DFT results

r²SCAN shifted to the HSE06 gap gives NbSiO4 [I41/amd] an ordinary index n_o at 589 nm (E ⊥ c) of 2.07 and a refractive index at 589 nm for light polarized along c of 2.18. r²SCAN+U shifted to the HSE06 gap predicts that BaTi4O6 [Pmm2] has a refractive index at 589 nm for light polarized along a of 2.11, a b-axis refractive index at 589 nm of 2.38 and a refractive index at 589 nm for light polarized along c of 2.75. r²SCAN shifted to the HSE06 gap predicts that Na2ThNpN4 [P2/m] has a refractive index at 589 nm nearly normal to the bc plane of 2.34, a b-axis refractive index at 589 nm of 3.02 and a n (λ = 589 nm, E at 5° to c) of 3.05. r²SCAN+rVV10 shifted to the HSE06 gap gives C7H6N4 [P21/c] a refractive index n at 35° from [100] (λ = 589 nm) of 1.58, a b-axis refractive index at 589 nm of 1.92 and a n (λ = 589 nm, E at 24° to c) of 2.07. r²SCAN+U shifted to the HSE06 gap gives BaMnP2O7 [P-1] a refractive index at 589 nm in a direction 28° from the b axis of 1.69, a n (λ = 589 nm, E at 13° to c) of 1.69 and a refractive index n at 35° from [100] (λ = 589 nm) of 1.70. r²SCAN+rVV10 shifted to the HSE06 gap predicts that C16H17NO4SZn [P21] has a b-axis refractive index at 589 nm of 1.71, a refractive index n at 37° from [100] (λ = 589 nm) of 1.86 and a n (λ = 589 nm, E at 19° to c) of 2.07. r²SCAN+U shifted to the HSE06 gap predicts that NaLi2Mn(CO3)(PO4) [P-1] has a refractive index at 589 nm in a direction 28° from the b axis of 1.56, a refractive index n at 26° from [100] (λ = 589 nm) of 1.63 and a n (λ = 589 nm, E at 27° to c) of 1.63. r²SCAN+rVV10 shifted to the HSE06 gap predicts that C28H28CuN2O8 [P-1] has a refractive index at 589 nm in a direction 28° from the b axis of 1.64, a refractive index n at 11° from [100] (λ = 589 nm) of 1.76 and a n (λ = 589 nm, E at 37° to c) of 1.88. r²SCAN+rVV10 shifted to the HSE06 gap predicts that C2H5Cl [P21/c] has a n (λ = 589 nm, E at 55° to c) of 1.54, a b-axis refractive index at 589 nm of 1.58 and a refractive index n at 22° from [100] (λ = 589 nm) of 1.66. r²SCAN+rVV10 shifted to the HSE06 gap predicts that Na2Ag2PaTe4 [C2/m] has a n (λ = 589 nm, E at 56° to c) of 3.21, a b-axis refractive index at 589 nm of 3.32 and a refractive index n at 31° from [100] (λ = 589 nm) of 3.40. r²SCAN+rVV10 shifted to the HSE06 gap predicts that Tl2CeSmS4 [P2/m] has a refractive index at 589 nm for light polarized along a of 2.49, a b-axis refractive index at 589 nm of 2.49 and an index of refraction at 589 nm for light polarized perpendicular to the ab-plane of 2.50. r²SCAN+rVV10 shifted to the HSE06 gap gives NaBaAsS3 [P21/c] a n (λ = 589 nm, E at 16° to c) of 2.24, a b-axis refractive index at 589 nm of 2.42 and a refractive index n at 31° from [100] (λ = 589 nm) of 2.48. r²SCAN+rVV10 shifted to the HSE06 gap predicts that Na3La2CeTe6 [C2/m] has an index of refraction at 589 nm for light polarized perpendicular to the ab-plane of 2.47, a refractive index n at 31° from [100] (λ = 589 nm) of 2.63 and a refractive index at 589 nm in a direction 31° from the b axis of 2.63. Experiment gives Fe3O4 (inverse spinel, Fd-3m) a refractive index of 2.42. r²SCAN+U shifted to the HSE06 gap predicts that ferrosoferric oxide [P2/m] has a refractive index n at 10° from [100] (λ = 589 nm) of 2.02, a n(589 nm) nearly ⊥ ab of 2.31 and a b-axis refractive index at 589 nm of 2.32. r²SCAN shifted to the HSE06 gap predicts that AgRuO4 [P-1] has a refractive index at 589 nm in a direction 39° from the b axis of 1.87, a n (λ = 589 nm, E at 17° to c) of 3.02 and a refractive index n at 40° from [100] (λ = 589 nm) of 3.71. r²SCAN+rVV10 shifted to the HSE06 gap gives CsPuH2Cl8 [P-1] a refractive index n at 38° from [100] (λ = 589 nm) of 1.92, a refractive index at 589 nm in a direction 40° from the b axis of 1.95 and a n (λ = 589 nm, E at 39° to c) of 1.99. r²SCAN+rVV10 shifted to the HSE06 gap predicts that BaGdCuTeSe2 [Cmcm] has a refractive index at 589 nm for light polarized along a of 2.95, a b-axis refractive index at 589 nm of 2.83 and a refractive index at 589 nm for light polarized along c of 2.99. r²SCAN shifted to the HSE06 gap predicts that Ca2HfH8 [Imm2] has a refractive index at 589 nm for light polarized along a of 2.32, a b-axis refractive index at 589 nm of 2.42 and a refractive index at 589 nm for light polarized along c of 2.34. r²SCAN+U shifted to the HSE06 gap gives CrMoO3 [R-3] an ordinary index n_o at 589 nm (E ⊥ c) of 2.70 and a refractive index at 589 nm for light polarized along c of 2.73. r²SCAN+U shifted to the HSE06 gap gives Na2CuMnO4 [P2/m] a refractive index n at 8° from [100] (λ = 589 nm) of 2.19, a n(589 nm) nearly ⊥ ab of 2.47 and a b-axis refractive index at 589 nm of 2.93. r²SCAN+rVV10 shifted to the HSE06 gap predicts that tetraphosphorus decasulfide [P-1] has a refractive index at 589 nm nearly normal to the bc plane of 2.43, a n (λ = 589 nm, E at 32° to c) of 2.44 and a refractive index at 589 nm in a direction 34° from the b axis of 2.46. r²SCAN shifted to the HSE06 gap gives CsRb2KAu4 [R-3m] an ordinary index n_o at 589 nm (E ⊥ c) of 3.34 and a refractive index at 589 nm for light polarized along c of 3.33. r²SCAN+rVV10 shifted to the HSE06 gap gives Cs3Ca2I7 [I4/mmm] an ordinary index n_o at 589 nm (E ⊥ c) of 1.85 and a refractive index at 589 nm for light polarized along c of 1.86. r²SCAN+rVV10 shifted to the HSE06 gap predicts that Rb3LaTm2S6 [C2/m] has an index of refraction at 589 nm for light polarized perpendicular to the ab-plane of 2.16, a b-axis refractive index at 589 nm of 2.27 and a refractive index at 589 nm for light polarized along a of 2.27. r²SCAN+rVV10 shifted to the HSE06 gap gives Tl3Nd2NpS6 [C2/m] an index of refraction at 589 nm for light polarized perpendicular to the ab-plane of 2.70, a refractive index at 589 nm for light polarized along a of 2.93 and a b-axis refractive index at 589 nm of 2.94. r²SCAN+U shifted to the HSE06 gap gives InMoO4 [C2/c] a b-axis refractive index at 589 nm of 2.42, a refractive index at 589 nm nearly normal to the bc plane of 2.53 and a n (λ = 589 nm, E at 3° to c) of 2.68. r²SCAN shifted to the HSE06 gap predicts that Na2B2Se7 [C2/c] has a b-axis refractive index at 589 nm of 2.33, a n (λ = 589 nm, E at 21° to c) of 2.41 and a refractive index n at 51° from [100] (λ = 589 nm) of 2.97. r²SCAN shifted to the HSE06 gap gives K2Zn(SeO3)2 [R-3m] an ordinary index n_o at 589 nm (E ⊥ c) of 1.87 and a refractive index at 589 nm for light polarized along c of 1.70. r²SCAN+rVV10 shifted to the HSE06 gap predicts that SrS2O6 [R3] has an ordinary index n_o at 589 nm (E ⊥ c) of 1.57 and a refractive index at 589 nm for light polarized along c of 1.55. r²SCAN shifted to the HSE06 gap gives Rb3HgPd2F9 [P-3m1] an ordinary index n_o at 589 nm (E ⊥ c) of 1.87 and a refractive index at 589 nm for light polarized along c of 1.90. r²SCAN shifted to the HSE06 gap predicts that Ba2NpO5 [C2/c] has a refractive index at 589 nm for light polarized along c of 1.93, a b-axis refractive index at 589 nm of 1.98 and a n(589 nm) for E ⊥ bc of 2.01. r²SCAN+U+rVV10 shifted to the HSE06 gap predicts that CuMn5Cl12 [C2/m] has a n (λ = 589 nm, E at 40° to c) of 1.87, a refractive index n at 30° from [100] (λ = 589 nm) of 2.02 and a b-axis refractive index at 589 nm of 2.27.